Within DFT (r2SCAN), PtSnSe (P2_13, No. 198) is found to have a nearest-neighbour Pt–Se distance of 2.61 Å and a nearest-neighbour Pt–Sn distance of 2.64 Å.
CsRb3Au6S5 (P31m, No. 157) was studied in r2SCAN+rVV10, where its nearest-neighbour Au–S distance equals 2.32 Å, its nearest-neighbour Rb–S distance equals 3.33 Å and its nearest-neighbour Cs–S distance equals 3.55 Å.
Within r2SCAN+rVV10, MnV2Se4S2 (R3m, No. 160) is found to have a nearest-neighbour Mn–S distance of 2.38 Å and a nearest-neighbour V–Se distance of 2.49 Å.
Within r2SCAN+U, Sr2VMoO6 (Cmme) is found to have a nearest-neighbour V–O distance of 1.88 Å, a nearest-neighbour Mo–O distance of 1.97 Å and a nearest-neighbour Sr–O distance of 2.56 Å.
Mg5Ag4Ga4 (I4/m, No. 87) was studied in DFT (r2SCAN), where its nearest-neighbour Ag–Ga distance equals 2.68 Å and its nearest-neighbour Mg–Ag distance equals 2.71 Å.
Y4AlSi4 (C2/m, No. 12) was studied in DFT (r2SCAN), where its Si–Si nearest-neighbor distance equals 2.44 Å, its nearest-neighbour Al–Si distance equals 2.66 Å and its nearest-neighbour Y–Si distance equals 2.95 Å.
La7Zr (Fm-3m, No. 225) was studied in DFT (r2SCAN), where its La–La nearest-neighbor distance equals 3.66 Å and its nearest-neighbour La–Zr distance equals 3.66 Å.
Within r2SCAN+rVV10, Y2ScTe2 (P4/mbm) is found to have a nearest-neighbour Y–Te distance of 3.02 Å and a nearest-neighbour Sc–Te distance of 3.07 Å.
Within r2SCAN+rVV10, hexagonal antiperovskite Ba3SbN is found to have a nearest-neighbour Ba–N distance of 2.67 Å and a nearest-neighbour Ba–Sb distance of 3.77 Å.
Within r2SCAN+rVV10, BiTaTe2 (P1, No. 1) is found to have a nearest-neighbour Ta–Te distance of 2.75 Å, a nearest-neighbour Bi–Te distance of 2.97 Å and a Bi–Bi nearest-neighbor distance of 3.03 Å.
Li4EuN2 (I4_1/amd, No. 141) was studied in DFT (r2SCAN), where its nearest-neighbour Li–N distance equals 1.89 Å and its nearest-neighbour Eu–N distance equals 2.54 Å.
Within DFT (r2SCAN), Ga4Sn (I4/mmm, No. 139) is found to have a Ga–Ga nearest-neighbor distance of 2.45 Å and a nearest-neighbour Ga–Sn distance of 3.27 Å.